First-principles data

compound	space group	case	functional	remark	result
InAl₂AsP₂	No. 8	-	PBEsol	-	cell volume per atom 22.7 Å3/atom
zirconium sulfide ZrS₂	-	free-standing 2D crystal	PBEsol	without LO-TO splitting	ω_max(Γ) 342 1/cm
hafnium titanium niobium nitride Hf₂TiNbN₄	No. 160	(0001) biaxial strain, ε = -2%	PET-OMAD-S (machine-learned potential)	-	E(ε) − E(0) 10.12 meV per atom; mean in-plane normal stress in the tension-positive convention -7.740 GPa
Y₂OSe₂	-	free-standing 2D crystal	r2SCAN	-	E_vac − E_CBM 4.42 eV